{"formula": "ScInSiGeO7", "sg": "P1", "xc": "GGA-PBE", "hole mass (harmonic mean over directions) [m_e]": 2.165, "energy of mixing from ScInSi2O7 and ScInGe2O7 in the C2 structure [meV/atom]": 5.505}
{"formula": "monoclinic Al2Ga4Se3S3", "sg": "Cm", "xc": "PBE+D3(BJ)", "hole mass (harmonic mean over directions) [m_e]": 0.394}